First-principles data

With GW (G0W0@PBE), we obtain for ScSbSe2Te (space group R3m) a calculated minimum direct band gap of 0.802 eV.
Calculations on W4GeSi7 (space group Amm2) with DFT (r2SCAN) yield a mean atomic volume of 14 Å^3/atom.
With DFT-PBE, we obtain for cubic zirconium oxysulfide a K_0 of 131 GPa.
Calculations on Fe3AlO6 (space group R3) (+1.6% uniaxial strain along [0001], other dimensions held) with DFT-PBE yield a calculated VBM–CBM gap of 0.5 eV.
Calculations on GeSi5 (space group Imm2) (at 6 GPa) with DFT-PBEsol yield a unit cell dimension a of 3.795 angstrom, a b lattice parameter of 11.37 angstrom, a cell parameter along the c axis of 5.359 angstrom, a theoretical density of 3.059 g cm⁻³, a nearest-neighbor distance averaged over all atoms of 2.313 angstrom and a minimum first-shell distance around Ge of 2.343 angstrom.
With MS2, we obtain for a freestanding sheet of Cd2PCl (+2.4% in-plane uniaxial strain perpendicular to the shortest lattice vector, other dimensions fixed) (remark: doubtful) a conduction band minimum below the vacuum level of 4.4 eV.
With rev-vdW-DF2, we obtain for ZrS2 (space group P-3m1) a calculated minimum direct band gap of 1.455 eV.
With HSEsol, we obtain for a freestanding sheet of GaAlO3 (remark: doubtful) an ionisation energy of 9.8 eV.
With PBE+U, we obtain for Fe2CrO4 (chromium ferrite) (space group Imma) a maximum local spin moment of 4.290 Bohr magnetons.
Calculations on Mg2OsH6 (space group Fm-3m) (-1% isotropic strain within the (111) plane) with DFT-PBEsol yield a min. optical phonon freq. at Γ (imag. as negative) of 178.2 cm⁻¹.
Calculations on a freestanding sheet of CrNbTe4 with HSE03 yield a calculated VBM–CBM gap of 0.0 eV.
With DFT-PBEsol, we obtain for InAlSb2 (space group R-3m) a D(E) averaged from about 0.2 eV below to about 0.2 eV above E_F of 0.567 states/eV per atom and an average v_F of 7.978 10⁵ m/s.
Calculations on ZrTiSi2O8 (space group Pm) with SevenNet-l3i5 (machine-learned potential) yield a ΔH_f of -2.9 eV atom⁻¹.
With PET-OMat-S (machine-learned potential), we obtain for MnAs (manganese arsenide) (space group Pnma) a ΔH_f of -0.3 eV atom⁻¹. Measurements on MnAs (P63/mmc) find a formation enthalpy of -13.7 kcal/mol (298 K).
Calculations on Fe4Co3 (space group R3) with DFT-PBE yield a magnetic moment per atom of 2.1 μB per atom.
With DFT-PBE, we obtain for LiAsF6 (space group R-3) (-3% uniaxial strain along [11-20], other dimensions held) a calculated VBM–CBM gap of 5.1 eV.
Calculations on Ba4ZrMn3O12 (space group R-3m) with PBE+U yield a calculated band gap on the k-point mesh, which may exceed the true gap (0 if below 0.1 eV) of 1.89 eV.
With DFT-PBEsol, we obtain for a freestanding sheet of ZnSiBr6 an ionisation energy of 6.7 eV.
With DFT-PBEsol, we obtain for Cu2MnGaTe4 (space group I-4) (-0.8% isotropic strain within the (001) plane) a magnetic moment per atom of 0.5 μB per atom.
With DFT-PBEsol, we obtain for ZrSi2O6 (space group C222) (-2% uniaxial strain along [010]) a longest Zr bond length in the first coordination shell of 1.945 angstrom and a mean lateral strain ε_lat of 0.688 %.
Calculations on NaCl-type silver(I) fluoride (uniaxial [001] strain of +2.4%) with optB88-vdW yield a ΔE vs. the undeformed cell of 1.002 meV per atom and a uniaxial stress (+ tensile, − compressive) of 0.949 GPa.
Calculations on CdZnSn2O6 (space group R3) (uniaxial [0001] strain of +2.25%) with HSE06@PBE yield a calculated minimum direct band gap of 2.993 eV.
Calculations on Ga3AlSb4 (space group Cc) with DFT-PBEsol yield a theoretical density of 5.223 g cm⁻³, a nearest-neighbor distance averaged over all atoms of 2.649 angstrom, a unit cell dimension a of 15.01 angstrom, a b lattice parameter of 8.664 angstrom, a cell parameter along the c axis of 7.502 angstrom and a ∠(a, c) of the conventional cell of 109.5 degrees.
Calculations on MgZnO2 (space group R-3m) (-2% isotropic strain within the (0001) plane) with PET-OMat-S (machine-learned potential) yield a ΔE vs. the undeformed cell of 8.653 meV per atom and a mean in-plane stress σ_∥ (positive = tensile) of -7.197 GPa.